First-principles data

## In-Ga-Zn oxide (amorphous, 4:1:1 metal atomic ratio), Ga atom (bonded to 4 O; 2.99 Å from the defect) at an O vacancy holding two H (charge 0; as two H on metals; the missing O was bonded to 2 In, 1 Ga and 1 Zn; nearest metals Ga at 2.0 Å, In at 2.4 Å, Zn at 2.4 Å, In at 2.5 Å and In at 3.2 Å)
HSE06 on r²SCAN geometries results
remark: such values missed their lab check; a learned potential made the glass
⁷¹Ga NMR quadrupolar coupling parameter C_Q: 14.9 MHz

## CH3CH2CHC* → CH3CHCHC* + H* on Ru(10-15)
rev-vdW-DF2 results
remark: this method missed its lab check
activation energy from the adsorbed reactant: 0.08 eV

## tetragonal HfO2:Ce (P42/nmc, Ce at 12.5% of cations), clamped to the polar phase's (111) plane at -2% biaxial strain, in its own lowest orientation, one quasi-random Hf28Ce4O64 cell
r²SCAN+rVV10 results
remark: this method missed its lab check; the tetragonal cell is distorted, and is tetragonal only on average
mean static dielectric constant at fixed strain: 26.5
out-of-plane static dielectric constant (constant strain, fourfold axis ~55° from the surface normal): 23.6
lowest principal static dielectric constant at constant strain: 18.0
middle principal static relative permittivity at fixed strain: 27.0
maximum principal static dielectric constant, strain-clamped: 34.4

## molybdenum (Mo) in Im-3m, (110) cleavage through a layer of interstitial H, 3.56 H per nm² or 1 per 4 primitive cells of the plane, neutral cell, cut between atomic planes 2.23 Å apart
DFT-r2SCAN results
unrelaxed separation energy at an opening displacement of 2.2 Å: 5.021 J m-2
ideal work of separation (rigid, fully separated): 5.596 J m-2

## bare, unpassivated (110) RuAl, C atom (in C2H6Al; bonded to 3 H and Al, and to Ru of the surface) of reacted AlMe2Cl (split into C2H6Al (on Ru) and Cl (on Al and Ru)), coverage 1.00 per nm²
r²SCAN on r²SCAN+rVV10 geometries results
remark: other products may be lower
ground-state Bader charge of C: -0.56 e
Bader charge of C with the core hole (hole charge included): -1.30 e
ΔN_Bader of the adsorbate (core-hole state minus ground state, overestimates charge transfer): 0.63

## clean alpha-Al2O3 (0001), ordered monolayer of the thiol C2H6S (R-SH → RS* + H*, R = ethyl, H* on a surface anion), 3.41 molecules per nm², 2 per cell
rev-vdW-DF2 results
remark: this kind of calculation missed its lab check; such changes were mostly too negative
work function shift ΔΦ on coating (vacuum-level step, excluding band bending): 1.10 eV

## hexagonal lanthanum oxide in P-3m1, interstitial Ag atom (Ag_{i})
DD-RSH-CAM results
shortest Ag–O separation, defect charge +3: 2.25 Å
shortest Ag–O separation, defect charge +2: 2.23 Å
shortest Ag–O separation, defect charge +1: 2.42 Å
shortest Ag–O separation, defect charge -1: 2.52 Å

## oxygen vacancy (V_O) in amorphous indium gallium oxide with In:Ga = 1:5, 180-atom sample no. 7
DFT-HSE06 results
remark: a learned potential made the glass; not checked against measurements; the RPA puts such levels lower in energy
E_CBM − ε(+2/0), each charge state in its own ground-state site: 0.01 eV